Calculated properties

According to RPBE, tetragonal YRu₂Si₂ (space group I4/mmm) (under an applied pressure of 4 GPa) has a volume of 16.6 Å³ per atom.
According to r2SCAN meta-GGA, rock-salt hafnium monoboride has a volume of 14.0 Å³ per atom.